{"formula": "copper germanium sulfide (Cu2GeS3)", "sg": "Imm2, #44", "xc": "optB86b-vdW", "DOS within ~0.4 eV of E_F [states/eV per atom]": 0.135}